DFT results

We ran hybrid DFT (HSE06) on a neutral missing As atom (v_As) in ordered AlP0.2As0.2Sb0.6 (space group R3m, #160) (40-atom cell) and found that its calculated electronic gap between occupied and empty levels is 0.000 eV.
We ran TASK on a neutral missing Sn atom (v_Sn) in a sheet of LiSnBr3 (20-atom cell) (remark: doubtful) and found that its EA is 4.89 eV.
We ran r²SCAN+SOC on the (010) surface of NbW2Mo (space group Immm) (6.7 Å film) and found that its surface energy per unit area is 3.28 J m⁻².
We ran SevenNet-0 (machine-learned potential) on Ti on the Sc site (Ti_Sc) in ScNi2Ag (space group P4/mmm, #123) (1 in 8) and found that its ΔE_sub is 0.23 eV.
When Zn substituting for Ni in SrNiCu2Ga4 (space group R-3m) (1 in 4) is calculated with DFT-PBEsol, the electronic density of states near the Fermi level (within about 0.4 eV) is 0.340 states/eV per atom.
When a neutral Pt antisite on the Ru site (Pt_Ru) in Ti2RuPt5 (space group Pbam, #55) (32-atom cell) is calculated with HSEsol, the electronic density of states near the Fermi level (within about 0.4 eV) is 0.375 states/eV per atom.
We ran DFT-PBEsol on Ca2Pd2Bi (space group P4/mbm, #127) and found that its incompressibility is 64 GPa.
We ran DFT-PBEsol on ordered Sn0.5Ge0.5C (space group Amm2, #38) (remark: doubtful: it relaxed to a cell whose proportions differ from the given one's by over 8%) and found that its average volume per atom is 19.3 Å3/atom.
We ran r²SCAN+D3(BJ) on ordered Sn0.25Ge0.75 (space group Imm2, #44) and found that its electronic density of states near the Fermi level (within about 0.2 eV) is 0.030 states/eV per atom.
When Hf2VMo3Si3 (space group Amm2, #38) is calculated with BLYP, the electronic density of states near the Fermi level (within about 0.4 eV) is 0.821 states/eV per atom.
When Ag9In5 (space group P3m1) is calculated with hybrid DFT (HSE06) (remark: doubtful), the electronic density of states near the Fermi level (within about 0.4 eV) is 0.313 states/eV per atom.
We ran HISS on a (311)-oriented surface of Si (13.1 Å film, hydrogen-capped) and found that its calculated lowest direct band-gap energy E_dir is 2.273 eV. Experiment gives bulk Si (diamond, Fd-3m) a smallest direct gap of 3.4 eV (approximate).
When a neutral Sn vacancy in MnPt9Sn2 (space group P4/mmm) (24-atom cell, from the pure elements) is calculated with DFT (r2SCAN), the E_f is 2.55 eV.
We ran DFT-PBEsol on Ir2Rh7 (space group P-31m, #162) and found that its electronic density of states near the Fermi level (within about 0.2 eV) is 1.194 states/eV per atom, its G_VRH is 190.1 GPa, its modulus of elasticity (Hill average) is 475.2 GPa, its C11 is 595.3 GPa, its C12 is 189.9 GPa and its C13 is 163.8 GPa.
When Hg on the Bi site (Hg_Bi) (site 2 of 2) in CaBi2HfO6 (space group R3, #146) (1 in 6) is calculated with MACE-MPA-0 (machine-learned potential), the ΔE_sub is 2.65 eV.
When Nb12Ta3Mo (space group Amm2, #38) is calculated with DFT-PBEsol, the average volume per atom is 17.3 Å3/atom.
When a (10-10)-oriented surface of Cd3S2Te (space group P6_3mc, #186) (3.7 Å film) is calculated with DFT (LDA), the ionization potential (IP) is 5.44 eV.
We ran hybrid DFT (HSE06) on a film, in (110) orientation, of CdO (about 11 Å thick, with Mg for the outermost Cd) and found that its calculated lowest direct band-gap energy E_dir is 2.427 eV.
We ran SG4 on Ga on the Au site (Ga_Au) in AuCu (space group Pmma, #51) (1 in 16) (remark: doubtful: it includes the strain energy of another functional's geometry) and found that its ΔE_sub is -0.38 eV.
We ran HSE06+D3 on a sheet of SnPt2Se6 (space group P-31m) (1 layer) and found that its calculated lowest direct band-gap energy E_dir is 2.498 eV and its orientationally averaged effective hole mass (harmonic average) is 0.514 m_0.
We ran HSEsol on a freestanding sheet of ordered W0.5Mo0.5SSe (space group C2/m, #12) (1 layer) (remark: doubtful) and found that its EA is 3.42 eV.
We ran HSE06@PBE on a freestanding sheet of GeBiSbTe4 (space group C2/m, #12) (1 layer) and found that its EA is 3.96 eV.
When a neutral missing Zn atom (v_Zn) (site 2 of 4) in MgZn2S2Se (space group P3m1, #156) (48-atom cell) is calculated with DFT (r2SCAN), the average outward movement of the atoms coordinating the defect site is -0.019 Å and the displacement d_max of the most displaced host atom is 0.263 Å.
We ran r²SCAN+D3(BJ) on a neutral Cu antisite on the Rh site (Cu_Rh) in MgRhCu2 (space group P4/mmm, #123) (32-atom cell) and found that its electronic density of states near the Fermi level (within about 0.4 eV) is 0.394 states/eV per atom.